Within HISS, an intact Si-O bond near the HfO₂/SiO₂/Si(110) interface (1.0 Å into the amorphous SiO2 from interface 1, the upper (110) face of Si against SiO2, total charge 0, reaction: among the atoms of Si-O + H2O, a step that breaks O-H and forms O-H, O-Hf and Si-O) (remark: one path at one site in one model; a more direct path may be much lower; an end point may not be fully relaxed; may include a change elsewhere in the stack; not checked against measurements) is found to have a TS energy referenced to the separated reactants, neutral site and gas-phase H₂O of 1.09 eV.